Computed values

ωB97M-V//ωB97X-D3(BJ) predicts that the gas-phase reaction IrF₆ + N₂H₄ → Ir(NH₂NH)F₅ + HF (remark: this method missed its lab check on activation energies; strong spin-orbit coupling is left out) has an activation enthalpy at 298 K (from separated reactants, quartet path) of -60.8 kJ/mol.